| Compound | Space group | Theory | Result |
|---|---|---|---|
| RbCu2TaTe4 | Ama2, orthorhombic | HSE06 hybrid DFT | calculated smallest valence-to-conduction band separation at the same k-point 1.79 eV |
| SrCa2Co3N3 | Pmmm | Boltzmann equation in r²SCAN | Wigner coherence term as a fraction of the total lattice thermal conductivity at 300 K (r2SCAN, Boltzmann transport) 1.31 %; mean relative phonon linewidth at 300 K (r2SCAN) 1.0 % |